{"compound": "In2BSbAs2", "space_group": "#44", "method": "PET-OMat-S (machine-learned potential)", "elastic Debye temperature [K]": 271.9}
{"compound": "PbCdF4", "space_group": "#123", "method": "PBE", "elastic Debye temperature [K]": 219.8}
{"compound": "Cd4Se3Te", "space_group": "#25", "method": "PBEsol", "elastic Debye temperature [K]": 174.2}
{"compound": "hexagonal close-packed Al", "method": "r²SCAN", "elastic Debye temperature [K]": 437.8, "observed": "Al (phase not stated): Debye temperature = 398 K (32.4 K, calorimetric, from T^3 law at one temperature)"}
{"compound": "L21 TiCo2Mn", "method": "r²SCAN", "remark": "doubtful", "elastic Debye temperature [K]": 515.4}
{"compound": "β-Co", "method": "PBE", "elastic Debye temperature [K]": 507.3, "observed": "Debye temperature = 410 K (cubic)"}
{"compound": "ScInAl2O6", "space_group": "R3", "method": "PBEsol", "elastic Debye temperature [K]": 682.0}
{"compound": "InGaN2", "space_group": "#166", "method": "r2SCAN+rVV10", "elastic Debye temperature [K]": 557.2}
{"compound": "PbSrF4", "space_group": "#166", "method": "optB88-vdW", "elastic Debye temperature [K]": 265.8}
{"compound": "Al8P3As5", "space_group": "#8", "system": "ordered Cm structure with 46% unlike-atom pairs", "method": "PET-MAD-S 1.6 (machine-learned potential)", "elastic Debye temperature [K]": 427.4}
{"compound": "AlB2-type YB2", "method": "PBEsol", "elastic Debye temperature [K]": 796.4}
{"compound": "NaGe2", "space_group": "#164", "method": "WC", "elastic Debye temperature [K]": 234.1}
{"compound": "Al2Co", "space_group": "P4/mmm", "method": "MACE-MPA-0 (machine-learned potential)", "elastic Debye temperature [K]": 569.5}
{"compound": "bcc Fe", "space_group": "Im-3m", "method": "PBEsol", "elastic Debye temperature [K]": 519.7, "observed": "Debye temperature = 460 K (298 K, calorimetric, from heat capacity)"}
{"compound": "Na4BaS2Cl2", "space_group": "#123", "method": "PBEsol", "elastic Debye temperature [K]": 195.4}
{"compound": "AgAu3O2", "space_group": "#166", "method": "r2SCAN+rVV10", "elastic Debye temperature [K]": 98.65}
{"compound": "InBPSb", "space_group": "#156", "method": "PBE", "elastic Debye temperature [K]": 345.8}
{"compound": "Sn2Ge3Si3", "space_group": "#8", "method": "PET-MAD-S 1.6 (machine-learned potential)", "elastic Debye temperature [K]": 322.5}
{"compound": "SnSi5", "space_group": "#36", "method": "SevenNet-l3i5 (machine-learned potential)", "elastic Debye temperature [K]": 347.0}
{"compound": "Ga2AlP2Sb", "space_group": "#156", "method": "r2SCAN+rVV10", "elastic Debye temperature [K]": 380.6}
{"compound": "SrMgS2", "space_group": "#123", "method": "AM05", "elastic Debye temperature [K]": 401.6}
{"compound": "AlGa2N3", "space_group": "#44", "method": "MACE-MPA-0+D3(BJ) (machine-learned potential)", "elastic Debye temperature [K]": 658.8}
{"compound": "MgZnGe2O6", "space_group": "#146", "method": "LDA", "elastic Debye temperature [K]": 615.1}
{"compound": "YSc2GaN4", "space_group": "#160", "method": "PBE", "elastic Debye temperature [K]": 586.9}
{"compound": "In3AlP4", "space_group": "#25", "system": "keeping the In3AlAs4 lattice", "method": "PBEsol", "elastic Debye temperature [K]": 322.9}
{"compound": "YLaAl2O6", "space_group": "#164", "method": "PBE", "elastic Debye temperature [K]": 487.9}
{"compound": "InAs", "space_group": "#71", "method": "PBEsol", "elastic Debye temperature [K]": 234.7, "observed": "InAs (sphalerite, F-43m): Debye temperature = 249 K"}
{"compound": "PbZnTe2", "space_group": "R-3m", "method": "PBEsol", "elastic Debye temperature [K]": 172.1}
{"compound": "NaMgF3", "space_group": "Cmcm", "system": "started as Cmcm", "method": "PET-MAD-S 1.6 (machine-learned potential)", "elastic Debye temperature [K]": 519.6}
{"compound": "Si3Ge", "space_group": "#115", "method": "PBE", "elastic Debye temperature [K]": 523.1}
{"compound": "Al2PAs", "space_group": "#160", "method": "PBE", "elastic Debye temperature [K]": 447.1}
{"compound": "Ga3InO6", "space_group": "#146", "method": "PBE", "elastic Debye temperature [K]": 512.1}